Relaxed structures from a DFT study of Ni(iPr-dad) adsorbed on Al-terminated NiAl(100)

They can include metastable forms and reference structures, such as a clean host or a free molecule. Learned potentials proposed many of the starting structures, and made any amorphous part.

A slab (Al72C8H16N2Ni55), relaxed in rev-vdW-DF2 with the first 72 atoms held:
153
Lattice="12.2214 0 0 0 12.2214 0 0 0 27.5" pbc="T T F"
Al 2.037 0 6
Al 6.111 0 6
Al 10.184 0 6
Al 0 2.037 6
Al 4.074 2.037 6
Al 8.148 2.037 6
Al 2.037 4.074 6
Al 6.111 4.074 6
Al 10.184 4.074 6
Al 0 6.111 6
Al 4.074 6.111 6
Al 8.148 6.111 6
Al 2.037 8.148 6
Al 6.111 8.148 6
Al 10.184 8.148 6
Al 0 10.184 6
Al 4.074 10.184 6
Al 8.148 10.184 6
Ni 0 0 7.44
Ni 4.074 0 7.44
Ni 8.148 0 7.44
Ni 2.037 2.037 7.44
Ni 6.111 2.037 7.44
Ni 10.184 2.037 7.44
Ni 0 4.074 7.44
Ni 4.074 4.074 7.44
Ni 8.148 4.074 7.44
Ni 2.037 6.111 7.44
Ni 6.111 6.111 7.44
Ni 10.184 6.111 7.44
Ni 0 8.148 7.44
Ni 4.074 8.148 7.44
Ni 8.148 8.148 7.44
Ni 2.037 10.184 7.44
Ni 6.111 10.184 7.44
Ni 10.184 10.184 7.44
Al 2.037 0 8.881
Al 6.111 0 8.881
Al 10.184 0 8.881
Al 0 2.037 8.881
Al 4.074 2.037 8.881
Al 8.148 2.037 8.881
Al 2.037 4.074 8.881
Al 6.111 4.074 8.881
Al 10.184 4.074 8.881
Al 0 6.111 8.881
Al 4.074 6.111 8.881
Al 8.148 6.111 8.881
Al 2.037 8.148 8.881
Al 6.111 8.148 8.881
Al 10.184 8.148 8.881
Al 0 10.184 8.881
Al 4.074 10.184 8.881
Al 8.148 10.184 8.881
Ni 0 0 10.321
Ni 4.074 0 10.321
Ni 8.148 0 10.321
Ni 2.037 2.037 10.321
Ni 6.111 2.037 10.321
Ni 10.184 2.037 10.321
Ni 0 4.074 10.321
Ni 4.074 4.074 10.321
Ni 8.148 4.074 10.321
Ni 2.037 6.111 10.321
Ni 6.111 6.111 10.321
Ni 10.184 6.111 10.321
Ni 0 8.148 10.321
Ni 4.074 8.148 10.321
Ni 8.148 8.148 10.321
Ni 2.037 10.184 10.321
Ni 6.111 10.184 10.321
Ni 10.184 10.184 10.321
Al 2.044 0.014 11.752
Al 10.18 0.001 11.79
Al 4.059 2.03 11.752
Al 8.156 2.036 11.774
Al 12.214 2.058 11.791
Al 2.016 4.081 11.791
Al 6.125 4.087 11.773
Al 10.191 4.066 11.799
Al 0.008 6.104 11.799
Al 4.073 6.115 11.79
Al 8.155 6.1 11.801
Al 2.038 8.139 11.774
Al 6.101 8.138 11.766
Al 10.195 8.14 11.801
Al 4.079 10.186 11.759
Al 8.157 10.194 11.766
Al 12.208 10.171 11.773
Al 6.109 12.217 11.759
Ni 8.129 8.166 13.147
Ni 2.056 2.018 13.24
Ni 6.066 2.015 13.163
Ni 4.085 4.053 13.184
Ni 10.226 6.069 13.25
Ni 2.058 10.23 13.162
Ni 6.092 10.203 13.207
Ni 0.021 12.21 13.184
Ni 4.074 0 13.269
Ni 10.181 2.069 13.328
Ni 8.165 4.081 13.29
Ni 2.005 6.114 13.329
Ni 6.138 6.116 13.339
Ni 12.213 8.131 13.29
Ni 4.104 8.163 13.258
Ni 10.179 10.157 13.339
Ni 8.132 12.191 13.258
Ni 12.182 4.113 13.388
Al 6.102 0.004 14.632
Al 10.207 0.007 14.616
Al 0.036 2.001 14.615
Al 4.088 2.05 14.639
Al 8.066 2.007 14.559
Al 2.073 4.038 14.615
Al 6.099 4.029 14.613
Al 4.067 6.088 14.616
Al 2.066 8.23 14.559
Al 6.138 8.193 14.633
Al 0.045 10.196 14.613
Al 4.07 10.193 14.632
Al 8.103 10.157 14.633
Al 2.024 12.207 14.639
Al 8.155 6.178 14.7
Al 10.116 8.14 14.699
Al 10.126 4.031 14.784
Al 0.043 6.171 14.784
Ni 10.142 6.152 15.984
N 10.079 4.246 16.729
N 12.049 6.22 16.729
H 8.031 3.903 16.855
H 0.16 8.268 16.855
H 9.256 1.706 17.299
H 2.362 7.056 17.302
C 11.322 4.024 17.375
C 0.052 4.977 17.375
C 8.891 3.851 17.548
C 0.215 7.409 17.548
H 11.509 3.052 17.844
H 1.024 4.793 17.844
C 8.971 2.422 18.088
C 1.644 7.335 18.09
H 10.417 7.787 18.25
H 8.502 5.867 18.253
H 7.987 2.121 18.477
H 1.939 8.321 18.48
C 8.649 4.859 18.67
C 11.426 7.645 18.669
H 9.695 2.33 18.912
H 1.738 6.611 18.913
H 7.753 4.585 19.246
H 11.694 8.543 19.246
H 9.507 4.889 19.36
H 11.399 6.786 19.358

A slab (Al72C8H16N2Ni55), relaxed in rev-vdW-DF2 with the first 72 atoms held:
153
Lattice="12.2214 0 0 0 12.2214 0 0 0 27.5" pbc="T T F"
Al 2.037 0 6
Al 6.111 0 6
Al 10.184 0 6
Al 0 2.037 6
Al 4.074 2.037 6
Al 8.148 2.037 6
Al 2.037 4.074 6
Al 6.111 4.074 6
Al 10.184 4.074 6
Al 0 6.111 6
Al 4.074 6.111 6
Al 8.148 6.111 6
Al 2.037 8.148 6
Al 6.111 8.148 6
Al 10.184 8.148 6
Al 0 10.184 6
Al 4.074 10.184 6
Al 8.148 10.184 6
Ni 0 0 7.44
Ni 4.074 0 7.44
Ni 8.148 0 7.44
Ni 2.037 2.037 7.44
Ni 6.111 2.037 7.44
Ni 10.184 2.037 7.44
Ni 0 4.074 7.44
Ni 4.074 4.074 7.44
Ni 8.148 4.074 7.44
Ni 2.037 6.111 7.44
Ni 6.111 6.111 7.44
Ni 10.184 6.111 7.44
Ni 0 8.148 7.44
Ni 4.074 8.148 7.44
Ni 8.148 8.148 7.44
Ni 2.037 10.184 7.44
Ni 6.111 10.184 7.44
Ni 10.184 10.184 7.44
Al 2.037 0 8.881
Al 6.111 0 8.881
Al 10.184 0 8.881
Al 0 2.037 8.881
Al 4.074 2.037 8.881
Al 8.148 2.037 8.881
Al 2.037 4.074 8.881
Al 6.111 4.074 8.881
Al 10.184 4.074 8.881
Al 0 6.111 8.881
Al 4.074 6.111 8.881
Al 8.148 6.111 8.881
Al 2.037 8.148 8.881
Al 6.111 8.148 8.881
Al 10.184 8.148 8.881
Al 0 10.184 8.881
Al 4.074 10.184 8.881
Al 8.148 10.184 8.881
Ni 0 0 10.321
Ni 4.074 0 10.321
Ni 8.148 0 10.321
Ni 2.037 2.037 10.321
Ni 6.111 2.037 10.321
Ni 10.184 2.037 10.321
Ni 0 4.074 10.321
Ni 4.074 4.074 10.321
Ni 8.148 4.074 10.321
Ni 2.037 6.111 10.321
Ni 6.111 6.111 10.321
Ni 10.184 6.111 10.321
Ni 0 8.148 10.321
Ni 4.074 8.148 10.321
Ni 8.148 8.148 10.321
Ni 2.037 10.184 10.321
Ni 6.111 10.184 10.321
Ni 10.184 10.184 10.321
Al 10.184 4.078 11.75
Al 6.141 8.122 11.736
Al 2.035 0.013 11.782
Al 6.09 0.009 11.8
Al 10.174 0.009 11.76
Al 4.08 2.037 11.819
Al 8.121 2.034 11.775
Al 12.219 2.049 11.752
Al 6.098 4.039 11.814
Al 2.055 4.082 11.79
Al 0.021 6.123 11.775
Al 4.085 6.07 11.777
Al 8.148 6.1 11.777
Al 2.025 8.152 11.758
Al 10.204 8.156 11.773
Al 4.057 10.198 11.76
Al 8.145 10.186 11.776
Al 12.219 10.197 11.777
Ni 4.101 8.132 13.105
Ni 8.133 0.007 13.196
Ni 12.179 0.06 13.215
Ni 2.005 2.058 13.242
Ni 10.18 2.065 13.217
Ni 8.182 4.047 13.208
Ni 12.204 4.082 13.191
Ni 10.225 6.105 13.213
Ni 8.203 8.149 13.233
Ni 2.073 10.194 13.24
Ni 6.065 10.158 13.15
Ni 10.16 10.214 13.24
Ni 2.078 6.144 13.284
Ni 6.1 6.078 13.319
Ni 0 8.164 13.286
Ni 4.057 12.162 13.313
Ni 6.085 1.924 13.411
Ni 4.069 4.09 13.392
Al 6.182 8.13 14.513
Al 10.154 0.032 14.618
Al 8.174 2.016 14.637
Al 12.2 2.068 14.627
Al 6.165 4.042 14.648
Al 1.983 4.097 14.649
Al 10.195 4.084 14.63
Al 0.015 6.095 14.635
Al 8.198 6.076 14.594
Al 2.018 8.179 14.586
Al 10.198 8.154 14.643
Al 12.2 10.252 14.581
Al 1.993 12.216 14.626
Al 4.006 2 14.66
Al 4.078 6.201 14.685
Al 8.154 10.221 14.66
Al 4.017 9.995 14.771
Al 6.1 12.094 14.766
Ni 6.119 9.982 15.906
N 3.069 8.65 16.164
C 3.793 7.417 16.538
H 1.857 10.174 16.869
N 6.069 8.323 16.955
H 8.148 8.33 17.028
H 3.143 6.719 17.089
C 5.096 7.449 17.143
H 0.664 7.993 17.296
C 2.4 9.324 17.331
H 7.463 5.971 17.637
H 5.312 6.571 17.767
C 7.33 8.157 17.752
H 4.145 10.533 17.837
C 1.362 8.44 18.023
C 3.393 9.901 18.336
H 7.286 10.256 18.327
C 7.549 6.783 18.377
H 1.83 7.629 18.601
H 0.77 9.049 18.724
H 8.572 6.751 18.78
C 7.388 9.267 18.801
H 3.922 9.104 18.882
H 2.857 10.517 19.075
H 6.86 6.581 19.213
H 8.351 9.236 19.332
H 6.577 9.15 19.538

A slab (Al72C8H16N2Ni55), relaxed in rev-vdW-DF2 with the first 72 atoms held:
153
Lattice="12.2214 0 0 0 12.2214 0 0 0 27.5" pbc="T T F"
Al 2.037 0 6
Al 6.111 0 6
Al 10.184 0 6
Al 0 2.037 6
Al 4.074 2.037 6
Al 8.148 2.037 6
Al 2.037 4.074 6
Al 6.111 4.074 6
Al 10.184 4.074 6
Al 0 6.111 6
Al 4.074 6.111 6
Al 8.148 6.111 6
Al 2.037 8.148 6
Al 6.111 8.148 6
Al 10.184 8.148 6
Al 0 10.184 6
Al 4.074 10.184 6
Al 8.148 10.184 6
Ni 0 0 7.44
Ni 4.074 0 7.44
Ni 8.148 0 7.44
Ni 2.037 2.037 7.44
Ni 6.111 2.037 7.44
Ni 10.184 2.037 7.44
Ni 0 4.074 7.44
Ni 4.074 4.074 7.44
Ni 8.148 4.074 7.44
Ni 2.037 6.111 7.44
Ni 6.111 6.111 7.44
Ni 10.184 6.111 7.44
Ni 0 8.148 7.44
Ni 4.074 8.148 7.44
Ni 8.148 8.148 7.44
Ni 2.037 10.184 7.44
Ni 6.111 10.184 7.44
Ni 10.184 10.184 7.44
Al 2.037 0 8.881
Al 6.111 0 8.881
Al 10.184 0 8.881
Al 0 2.037 8.881
Al 4.074 2.037 8.881
Al 8.148 2.037 8.881
Al 2.037 4.074 8.881
Al 6.111 4.074 8.881
Al 10.184 4.074 8.881
Al 0 6.111 8.881
Al 4.074 6.111 8.881
Al 8.148 6.111 8.881
Al 2.037 8.148 8.881
Al 6.111 8.148 8.881
Al 10.184 8.148 8.881
Al 0 10.184 8.881
Al 4.074 10.184 8.881
Al 8.148 10.184 8.881
Ni 0 0 10.321
Ni 4.074 0 10.321
Ni 8.148 0 10.321
Ni 2.037 2.037 10.321
Ni 6.111 2.037 10.321
Ni 10.184 2.037 10.321
Ni 0 4.074 10.321
Ni 4.074 4.074 10.321
Ni 8.148 4.074 10.321
Ni 2.037 6.111 10.321
Ni 6.111 6.111 10.321
Ni 10.184 6.111 10.321
Ni 0 8.148 10.321
Ni 4.074 8.148 10.321
Ni 8.148 8.148 10.321
Ni 2.037 10.184 10.321
Ni 6.111 10.184 10.321
Ni 10.184 10.184 10.321
Al 2.037 0.004 11.75
Al 6.08 4.048 11.737
Al 10.167 0.009 11.79
Al 4.074 2.026 11.776
Al 8.137 1.996 11.777
Al 12.2 2.05 11.774
Al 2.018 4.082 11.773
Al 10.196 4.078 11.758
Al 0.002 6.123 11.777
Al 4.077 6.112 11.776
Al 8.164 6.124 11.76
Al 2.047 8.157 11.76
Al 6.131 8.157 11.8
Al 10.187 8.161 11.781
Al 0.002 10.197 11.752
Al 4.1 10.182 11.775
Al 8.142 10.184 11.818
Al 6.123 12.187 11.814
Ni 8.12 4.058 13.106
Ni 0.017 0.008 13.191
Ni 1.996 2.031 13.213
Ni 4.019 4.076 13.235
Ni 2.061 6.141 13.24
Ni 6.157 6.084 13.151
Ni 10.148 6.12 13.239
Ni 0.043 8.208 13.215
Ni 4.088 8.155 13.196
Ni 2.041 10.213 13.216
Ni 10.216 10.206 13.242
Ni 4.039 12.194 13.208
Ni 6.121 2.005 13.319
Ni 10.144 2.07 13.284
Ni -0.001 4.09 13.286
Ni 8.164 8.089 13.312
Ni 8.153 0.015 13.39
Ni 6.137 10.073 13.411
Al 6.04 4.056 14.517
Al 2.026 0.01 14.63
Al 10.238 0.023 14.649
Al 4.023 2.002 14.592
Al 12.207 2.021 14.635
Al 2.023 4.08 14.643
Al 10.203 4.104 14.586
Al 0.021 6.178 14.581
Al 10.229 8.142 14.625
Al 2.068 8.18 14.618
Al 0.022 10.215 14.627
Al 4.047 10.164 14.637
Al 6.057 12.19 14.648
Al 8.144 2.126 14.685
Al 4.067 6.148 14.66
Al 8.216 10.148 14.659
Al 8.205 5.922 14.771
Al 6.121 8.021 14.766
Ni 6.103 5.911 15.906
N 9.155 4.576 16.165
C 8.43 3.344 16.539
N 6.151 4.245 16.948
H 10.371 6.097 16.867
H 4.072 4.252 17.021
H 9.079 2.644 17.089
C 7.126 3.373 17.14
H 11.558 3.913 17.296
C 9.825 5.249 17.331
H 4.76 1.892 17.627
C 4.89 4.078 17.744
H 6.91 2.496 17.764
H 8.085 6.466 17.836
C 10.862 4.364 18.023
C 8.834 5.829 18.335
H 4.93 6.176 18.322
C 4.67 2.703 18.368
H 10.393 3.554 18.603
H 11.456 4.971 18.722
H 3.646 2.669 18.767
C 4.831 5.187 18.795
H 8.301 5.034 18.88
H 9.372 6.442 19.075
H 5.357 2.501 19.205
H 3.869 5.152 19.328
H 5.643 5.069 19.53

A slab (Al72C8H16N2Ni55), relaxed in rev-vdW-DF2 with the first 72 atoms held:
153
Lattice="12.2214 0 0 0 12.2214 0 0 0 27.5" pbc="T T F"
Al 2.037 0 6
Al 6.111 0 6
Al 10.184 0 6
Al 0 2.037 6
Al 4.074 2.037 6
Al 8.148 2.037 6
Al 2.037 4.074 6
Al 6.111 4.074 6
Al 10.184 4.074 6
Al 0 6.111 6
Al 4.074 6.111 6
Al 8.148 6.111 6
Al 2.037 8.148 6
Al 6.111 8.148 6
Al 10.184 8.148 6
Al 0 10.184 6
Al 4.074 10.184 6
Al 8.148 10.184 6
Ni 0 0 7.44
Ni 4.074 0 7.44
Ni 8.148 0 7.44
Ni 2.037 2.037 7.44
Ni 6.111 2.037 7.44
Ni 10.184 2.037 7.44
Ni 0 4.074 7.44
Ni 4.074 4.074 7.44
Ni 8.148 4.074 7.44
Ni 2.037 6.111 7.44
Ni 6.111 6.111 7.44
Ni 10.184 6.111 7.44
Ni 0 8.148 7.44
Ni 4.074 8.148 7.44
Ni 8.148 8.148 7.44
Ni 2.037 10.184 7.44
Ni 6.111 10.184 7.44
Ni 10.184 10.184 7.44
Al 2.037 0 8.881
Al 6.111 0 8.881
Al 10.184 0 8.881
Al 0 2.037 8.881
Al 4.074 2.037 8.881
Al 8.148 2.037 8.881
Al 2.037 4.074 8.881
Al 6.111 4.074 8.881
Al 10.184 4.074 8.881
Al 0 6.111 8.881
Al 4.074 6.111 8.881
Al 8.148 6.111 8.881
Al 2.037 8.148 8.881
Al 6.111 8.148 8.881
Al 10.184 8.148 8.881
Al 0 10.184 8.881
Al 4.074 10.184 8.881
Al 8.148 10.184 8.881
Ni 0 0 10.321
Ni 4.074 0 10.321
Ni 8.148 0 10.321
Ni 2.037 2.037 10.321
Ni 6.111 2.037 10.321
Ni 10.184 2.037 10.321
Ni 0 4.074 10.321
Ni 4.074 4.074 10.321
Ni 8.148 4.074 10.321
Ni 2.037 6.111 10.321
Ni 6.111 6.111 10.321
Ni 10.184 6.111 10.321
Ni 0 8.148 10.321
Ni 4.074 8.148 10.321
Ni 8.148 8.148 10.321
Ni 2.037 10.184 10.321
Ni 6.111 10.184 10.321
Ni 10.184 10.184 10.321
Al 2.065 4.052 11.747
Al 10.197 0.043 11.779
Al 0.001 2.037 11.781
Al 4.093 2.011 11.763
Al 8.189 2.052 11.781
Al 6.147 4.081 11.789
Al 10.179 4.078 11.786
Al 4.065 6.093 11.794
Al 8.113 6.112 11.789
Al 12.198 6.141 11.755
Al 2.021 8.14 11.792
Al 6.092 8.132 11.771
Al 10.16 8.167 11.763
Al 0.009 10.217 11.786
Al 4.059 10.163 11.773
Al 8.14 10.183 11.755
Al 2.04 12.182 11.785
Al 6.111 12.214 11.754
Ni 0.038 4.114 13.133
Ni 2.036 1.998 13.21
Ni 6.189 2.012 13.206
Ni 4.139 4.044 13.233
Ni 1.966 6.045 13.184
Ni 10.156 6.116 13.223
Ni 4.046 8.111 13.2
Ni 12.195 8.213 13.249
Ni 6.11 10.182 13.209
Ni 10.159 10.265 13.201
Ni 8.142 12.215 13.188
Ni 12.208 0.07 13.312
Ni 10.268 2.119 13.344
Ni 8.207 4.061 13.334
Ni 6.021 6.123 13.342
Ni 8.059 8.181 13.261
Ni 4.112 12.134 13.254
Ni 2.054 10.089 13.354
Al 4.138 1.974 14.535
Al 10.117 8.22 14.532
Al 10.158 0.042 14.642
Al 8.19 2.007 14.642
Al 2.145 3.966 14.579
Al 6.127 4.035 14.641
Al 8.124 6.138 14.59
Al 12.096 6.241 14.639
Al 8.132 10.22 14.625
Al 12.181 10.223 14.619
Al 2.065 12.196 14.584
Al 6.143 12.206 14.625
Al 10.272 4.14 14.745
Al 3.978 6.092 14.74
Al 2.039 8.034 14.713
Al 6.04 8.169 14.655
Al 4.102 10.115 14.654
Al 0.068 2.108 14.759
Ni 1.821 5.888 15.921
N 1.739 3.86 16.419
C 0.352 3.304 16.486
C 11.466 4.401 16.47
N 12.02 5.798 16.486
H 2.953 1.457 17.056
H 3.645 3.873 17.218
H 9.911 7.645 17.177
H 0.038 8.534 17.162
H 0.243 2.701 17.402
H 10.833 4.27 17.366
C 2.639 3.564 17.561
H 9.555 5.971 17.671
C 11.689 6.515 17.743
C 2.714 2.08 17.934
C 10.197 6.84 17.879
H 1.37 7.585 17.87
C 0.288 7.785 17.932
H 1.773 1.708 18.367
H 2.325 5.477 18.552
H 11.952 5.819 18.565
H 3.509 1.927 18.679
C 2.282 4.402 18.79
H 9.974 7.193 18.897
H 0.069 8.229 18.916
H 1.267 4.164 19.145
H 2.985 4.204 19.614
